an O vacancy with added NH near the interface of amorphous Al2O3 on amorphous SiO2, 0.6 Å into the amorphous Al2O3 from interface 1
functional: TASK
remark: one site in one model; one charge is only metastable; the glass itself may hold the carrier; the same calculation in HSE06 missed its lab check
(+2/+1) charge transition level above the VBM of amorphous Al2O3: -0.95 eV

gallium nitride (GaN), Nb on the Ga site (NbGa), charge +1, spin 1/2, about C1 symmetry, nucleus: Ga with 4 N at 1.93 to 1.97 Å, 3.18 Å from the atom with the most spin
functional: r2SCAN on HSE06 geometries
CQ(⁶⁹Ga): 13.2 MHz
net unpaired spin inside the atomic Voronoi polyhedron: 0.010 electrons

clean Re(0001), ordered monolayer of the thiol C18H38S (R-SH → RS* + ½ H2, R = octadecyl), 1-molecule cell, 3.81 molecules/nm²
functional: BEEF-vdW on rev-vdW-DF2 geometries
remark: this kind of calculation missed its lab check; such changes were mostly too negative
Φ_coated − Φ_uncoated: -1.77 eV

α-alumina, Cl-vacancy pair (ClO–VAl), lowest formation energy configuration for each q
functional: HSE06
remark: not checked against measurements
(-/2-) level relative to the valence band maximum: 2.07 eV
rate of change with pressure of ET − EV for the (-1/-2) level: 9 meV/GPa
pressure dependence of the (-1/-2) level depth below EC, d(EC − ET)/dP: 43 meV/GPa

4H-SiC (P63mc) with a substitutional Tl concentration of 3.0×10²¹/cm³ (6.25% of C lattice sites), periodically repeated neutral dopants, h site coordinated by 4 Si, r2SCAN lattice constants of the pristine host, site symmetry 3m, no SOC
functional: HSE06 on r2SCAN geometries
remark: not checked against measurements; the structure may be peculiar to so small a cell; another form is close in energy, and other methods may prefer it
shift caused by doping in the lowest of the levels split from the top of the valence band: -0.324 eV
spectral weight (SW) of the lowest of the levels split from the top of the valence band: 72 %
dopant-induced energy shift of the second-lowest-lying state split from the valence-band edge: 4.403 eV
spectral weight of the second-lowest VBM-derived level: 10 %

P-4m2 InAlP2 doped with 1.4×10^21 cm^-3 Ge on P sites (6.25% substitution), long-range-ordered alloy, regularly spaced neutral dopants, constrained to the pristine r2SCAN cell, no SO coupling
functional: r²SCAN
remark: not checked against measurements
mean energy of the minority-spin Ge p level in the valence band (above the valence band edge): -0.560 eV
bottom of the minority-spin Ge p level in the valence band (above the valence band edge): -1.02 eV
top of the minority-spin Ge p level in the valence band (above the valence band edge): -0.20 eV
filling of the minority-spin Ge p level in the valence band: 95 %
share on Ge of the minority-spin Ge p level in the valence band: 27 %

isolated slab with 3 metal-atom layers built from bulk ferroelectric Pca21 HfO2 in the (001) orientation, polar axis [001], adsorbed species: OH⁻ (positive face) and H⁺ (negative face), 1 each per 26 Å²
functional: r2SCAN+rVV10
remark: not checked against measurements; the bare film is only metastable; sensitive to the arrangement of H
IP − IP_bare (each from the bulk valence band edge and averaged over both faces): -0.56 eV

H-capped In0.5Ga0.5P(001)-(2×2), band of the umbrella of CH3 bonded to Zn (one mode per cell) at the reacting site after the step Zn(CH3)2(g) + H* → ZnCH3* + CH4(g) (at a surface P atom; with one H on each dimer), 1.3 nm² supercell
functional: r2SCAN+rVV10
remark: the product may have lower forms
harmonic frequency: 1180 cm-1
harmonic wavenumber with deuterium substituted for hydrogen: 922 cm-1